First-principles data

| Formula | Symmetry | Case | Functional | Remark | Result |
|---|---|---|---|---|---|
| isolated neutral Cr–Lu atom pair | - | lowest electronic state found, spin-unrestricted | scalar-relativistic r²SCAN | - | expectation value of the total spin-squared operator S² at r = 1.3 Å 0.76; expectation value of the total spin-squared operator S² at r = 1.4 Å 0.76; expectation value of the total spin-squared operator S² at r = 1.5 Å 3.77; expectation value of the total spin-squared operator S² at r = 1.6 Å 3.79; expectation value of the total spin-squared operator S² at r = 1.8 Å 3.90; expectation value of the total spin-squared operator S² at r = 2 Å 4.21 |
| Ru(0001)-p(2×2)-O (θ = 1/4, hcp sites) | - | Hf atom (bonded to 4 I, and to O and 2 Ru of the surface) of intact adsorbed HfI4, coverage 0.99 per nm² | r²SCAN ΔSCF on r²SCAN+rVV10 geometries | its lab check passed, but had no case like this; partly dissociated, with a bond stretched by over 18%; its calibration, in a metal, may not carry over; a bond of the surface opens; less sure for a transition metal in a compound | BE(Hf 4f7/2) relative to the Fermi edge with single-line experimental calibration 15.59 eV |
| a-InGaZnO4 (cooling rate 270 K/ps) | - | Zn atom (bonded to 4 O; 3.84 Å from the defect) at interstitial H (charge -1; as a hydroxyl; nearest metals Ga at 2.5 Å, In at 2.7 Å, Zn at 3.0 Å, In at 3.4 Å and In at 3.5 Å) | HSE06 on r²SCAN geometries | such values missed their lab check; a learned potential made the glass; it may ionize in a larger cell; metals trap two of the electrons, and in HSE06 such forms are almost never as stable as charge +1 | zinc-67 quadrupolar coupling C_Q -22.8 MHz |
| hcp/bcc Ti(0001)/Mo(110) heterointerface | - | the lowest in energy of 3 small samples, listed from the bottom up, matched at 14:15 surface cells, strained by up to 0.7%, close-packed rows parallel, with about 50% of the atoms exchanged at random between the two interfacial planes | r²SCAN + Landauer transport | this method missed its lab check on sharp joins of pure metals; the mixing is imposed, and needn't be stable; may not be converged | ASR (area-specific resistance) 2.36 fΩ m²; mean electron reflection probability for incidence from the lower Ti 58.9 %; average reflection probability R for electrons incident from the upper Mo side 75.3 %; Landauer G/A 0.2841 ×10¹⁵ S/m² |
| bare monoclinic HfO2(-111) | - | ordered monolayer of the carboxylic acid C12H22O2 (R-COOH → RCOO* + H*, R = undec-10-enyl, H* on a surface anion), 4.58 molecules per nm², 2 per cell | rev-vdW-DF2 | this kind of calculation missed its lab check; such changes were mostly too negative | ΔΦ (vacuum level shift, no band bending) -1.23 eV |
| SiO2 on Si(001) (model 2) | - | Si dangling bond (backed by three Si, a centre of the Pb family) near the interface, 1.2 Å into the Si from interface 2, total charge 0, reaction: Si• + H2 → Si-H + H | r2SCAN | one path at one site in one model; the released atom ends up bonded, not free; the same calculation in HSE06 missed its lab check | barrier for the forward reaction 0.44 eV; reverse activation energy 0.55 eV; energy difference between final and initial states, E_f − E_i -0.11 eV |
| diamond cubic Si | Fd-3m | substitutional silver, charge 0, spin 1/2, about Cs symmetry, nucleus: Si with 4 Si at 2.34 to 2.36 Å, 6.73 Å from the atom with the most spin, mean of 3 alike | r²SCAN on HSE06 geometries | not the lowest state that a search found; not HSE06's ground state; may be spin-contaminated; sensitive to the k-mesh | spin density integrated over the atom's Voronoi cell -0.028 electrons |
| TiAl | P4/mmm | V_Ti–P complex, P next to 7 Ti and 5 Al, one Al atom moved from its own site to a site of Ti | r2SCAN | run without spin, though r2SCAN would give the crystal moments | nearest P–Ti separation 2.68 Å; nearest P–Al separation 2.77 Å; distance from P to the nearest ideal Al lattice site (vacant) 0.15 Å |
| the aqueous cleavage of the Si-O bond of SiF3-OSi(OH)3 (a cluster model of SiO2) by NH3 | - | 3 further explicit waters, etchant at 1 mol/L, associative path | PBE0-D3(BJ)/SMD//B3LYP-D4 | this method missed its lab check; in ωB97M-V/SMD it lies below a neighboring minimum, so is no barrier from that side | Gibbs free energy change at 25 °C from the separated reactants to the third transition state (2 H transfers) 9.9 kJ mol⁻¹; free energy of the H-transfer transition state TS4 relative to the isolated reactants at 25 °C 9.6 kJ mol⁻¹ |
| amorphous-phase In2O3 | - | O atom (bonded to 3 In at 2.06 to 2.11 Å), defect-free, quenched sample 4 | LAK on r²SCAN geometries | such values missed their lab check; a learned potential made the glass | electric quadrupole coupling constant C_Q of the O-17 nucleus 5.75 MHz |
| amorphous SiO2 with 4.1 OH/nm² | - | reaction BuSH → SBu* + H* (by S-H scission, opening one of the surface's Si-O bonds; BuSH = butanethiol), 1.45 nm² cell | r²SCAN+rVV10 | this method missed its lab check on barriers; a lower path may exist; one patch of a glass that a learned potential made; the slab has a lower form | energy barrier with respect to the adsorbed state 1.59 eV; TS energy relative to separated reactants 0.65 eV |
| interstitial C at the coincidence interface of Si-terminated CoSi2(111) with N-terminated WC-type TaN(0001) | - | one solute atom per 0.86 nm², matched at 7:12 surface cells, rotated by 10.9°, TaN strained by -2.2% and -2.2% | PBEsol | the same calculation in r2SCAN missed its lab check; an idealized interface, with no sites tried inside the TaN; a lower structure may exist; the clean interface may be only metastable; a lower, rearranged form isn't counted; the conductor would break within itself first; the fracture surfaces are metastable | free-surface minus interface segregation energy per solute atom (Rice-Wang, negative = embrittling), with the solute on the CoSi2 fracture surface 1.83 eV |
| gas-phase ion-pair formation e⁻ + ZrCl3(NHMe) → ZrCl3⁻ + NHMe⁺ (rearranged) + e⁻ | - | - | B2GP-PLYP-D3(BJ)//ωB97X-D3(BJ) | not checked against measurements; a ground state's spin is unsure; spin-contaminated | E_th (thermochemical, 0 K) 8.78 eV |
| alpha-Al2O3 | - | oxygen vacancy defect, charge 0, atom: Al with 5 O at 1.87 to 2.05 Å, 1.8 Å from the defect | HSE06 ΔSCF on r²SCAN geometries | such values missed their lab check, which had only other elements | Al 2p XPS chemical shift relative to the defect-free host -0.48 eV |
| amorphous 5:1:3 indium-gallium-zinc oxide | - | O atom (bonded to 3 In and 1 Zn at 1.95 to 2.21 Å), defect-free, quenched sample 1 | LAK on r²SCAN geometries | such values missed their lab check; a learned potential made the glass; the sign means little, as η is near 1 | electric quadrupole coupling constant C_Q of the O-17 nucleus 1.76 MHz |
| substrate-free ZrO2 film 4 cation layers thick, cut parallel to the (110) plane of the non-polar Pbcn crystal | - | indexed on a 5.0 × 5.6 × 5.2 Å cell, with 2 H2O taken up on each face per 39 Å² cell | PBEsol on r²SCAN+rVV10 geometries | not checked against measurements | relative energy of the parent bulk polymorph, referenced to bulk monoclinic P21/c 159.5 meV per cation |
| 3-atom W cluster on bare NiSi(010), in the setting Pnma, whose b is the shortest axis | - | lowest form found, including any reaction with the surface | r²SCAN+rVV10 | may include a change of the surface itself; it reacts with the surface, and a lower structure may well be missing; the thin slab distorts; the surface is metastable, as it has a lower form | min. d(W–W), intracluster 2.50 Å; d_min to surface Si 2.37 Å; Bader charge transfer from the cluster to the support (positive when the cluster loses electrons) 0.92 e; sum of the Hirshfeld spin moments of the cluster atoms 0.0 Bohr magnetons; E_adh, frozen free-cluster reference (positive = bound) 17.56 eV |
| reaction in water of the H2F3⁻ anion with the silicon nitride model compound SiF3-N(SiH3)2 to break the Si–N bond | - | 3 further explicit waters, etchant at 1 mol/L, associative path | PBE0-D3(BJ)/SMD//B3LYP-D4 | this method missed its lab check; ωB97M-V's Si-N barriers are far below those from measured etch rates | effective activation Gibbs energy at 25 °C (maximum rise above the lowest preceding minimum, reactants included) 39.7 kJ mol⁻¹; log10 of the Eyring rate constant per bond (s⁻¹) at 25 °C and 1 M etchant 5.8 |
| an O vacancy in a stack of amorphous ZrO2 between TiN(001) electrodes | - | 9.4 Å from the electrode's outer plane at interface 2, in the amorphous ZrO2, at a site bonded to 4 Zr, 8.6×10¹³ per cm² | r2SCAN | one site in one model | defect-to-electrode electron transfer (Bader charge analysis) 0.23; minimum Zr–Zr separation across the vacancy 3.17 Å |
| Hf0.5Zr0.5O2:Gd (Pca2₁, 6.25% cation-site substitution, 1.56% of O sites vacant for charge balance) | - | (001) film at +1% biaxial strain, one quasi-random Hf15Zr15Gd2O63 cell, uniform polarization reversal with oxygen crossing the cation planes, through Pbcm | LDA | not checked against measurements | ΔE_sw (switching barrier) 143.2 meV per formula unit; energy difference between the reversed and initial states at fixed dopant positions 3.7 meV per formula unit; switched charge density along c divided by two (P_s) 66.4 μC cm⁻² |
| symmetric Σ11 coincidence site lattice boundary with boundary plane (332) and tilt axis [1-10] in face-centred cubic rhodium | - | - | PBEsol | not checked against measurements | work of separation of the interface 4.02 J/m² |
| the aqueous cleavage of the Si-Si bond of SiH2(OH)-SiH2PH2 (a cluster model of phosphorus-doped silicon) by HF2⁻ | - | 3 further explicit waters, etchant at 1 mol/L, associative path | PBE0-D3(BJ)/SMD//B3LYP-D4 | this method missed its lab check | effective activation Gibbs energy at 25 °C (maximum rise above the lowest preceding minimum, reactants included) 68.6 kJ mol⁻¹; log10 of the Eyring rate constant per bond (s⁻¹) at 25 °C and 1 M etchant 0.8 |
| ScAl7N8 | Cm | scandium-site lanthanum, an ordered alloy | HSE06 | - | PL FWHM (300 K, electron capture, initial charge +1) 0.60 eV |
| the reaction Ta(CH3)3Cl2* → Ta(CH2)(CH3)2Cl2* + H* on Si-terminated TaSi2(10-12) | - | - | r²SCAN+rVV10//rev-vdW-DF2 | the same calculation in rev-vdW-DF2 missed its lab check; the barrier may be too low, as DFT didn't follow the whole path | forward barrier E_a,fwd, referenced to the adsorbed reactant 0.57 eV; energy of the activated complex relative to the reactant in the gas phase -0.69 eV |
| L10 PtCd | - | averaged over orientations, single crystal with fully diffuse surfaces | RPBE + a Boltzmann size-effect model | not checked against measurements; its bulk resistivity comes from a calculation that missed its lab check | line resistivity at 295 K (5 nm CD, aspect ratio 1) 28.1 μΩ cm; line resistivity at 295 K (10 nm CD, aspect ratio 1) 16.6 μΩ cm; line resistivity at 295 K (20 nm CD, aspect ratio 1) 10.7 μΩ cm; line resistivity at 295 K (50 nm CD, aspect ratio 1) 7.02 μΩ cm |
| TiN(111), with a full layer of O in the places of the next N, and H on one O in three | - | intact adsorbed TiCl4, coverage 1.08 per nm² | r²SCAN on r²SCAN+rVV10 geometries | an idealized termination | work function Φ of the adsorbate/substrate system 5.63 eV |
| K interstitial in hydrogenated amorphous silicon carbonitride (a-SiCN:H, 39 at.% H) | - | Fermi level at mid-gap | DD-PBE0 on r²SCAN geometries | not checked against measurements; the glass is a bond-switching model | thermodynamically stable charge state 1 e |
| L10 PtHg | - | r2SCAN structure | HSE06 | - | mean Fermi velocity v_F 14.1 ×10⁵ m/s |
| amorphous In-Ga-Zn oxide (In:Ga:Zn = 2:3:1) | - | O atom (bonded to 1 In and 2 Ga at 1.84 to 2.07 Å), defect-free, quenched sample 2 | HSE06 on r²SCAN geometries | such values missed their lab check; a learned potential made the glass | electric quadrupole coupling constant C_Q of the O-17 nucleus 5.83 MHz |
| In-Ga-O in the amorphous phase (In:Ga at. ratio 3:1) | - | Ga atom (bonded to 4 O at 1.80 to 1.90 Å), defect-free, quenched sample 3 | LAK on r²SCAN geometries | such values missed their lab check; a learned potential made the glass | ⁷¹Ga quadrupolar coupling constant C_Q 20.6 MHz |
| reaction MoCp(CO)(NO)* → MoCp(CO)* + NO* on Mo(111) | - | - | optB88-vdW//rev-vdW-DF2 | the same calculation in rev-vdW-DF2 missed its lab check; the saddle has no imaginary mode on a rigid slab | forward barrier E_a,fwd, referenced to the adsorbed reactant 0.38 eV |
| gaseous NiBr(NH2) | - | name: amidobromonickel | r²SCAN-D4//ωB97X-D3(BJ) | not checked against measurements; lacks the spin-orbit correction | vertical IE 9.33 eV |